First-principles data

## cubic KMgF₃ (110) on monoclinic Ga₂O₃ (100)
r2SCAN+rVV10 results
W_sep: 0.664 J/m^2
smallest cross-interface atomic separation: 1.99 Å
dipole potential step across the interface: -1.29 eV

## GeIn₂MgN₄ (I-42m)
HSE06 with spin-orbit coupling where it matters, over all directions results
conduction-band effective mass: 0.18 m0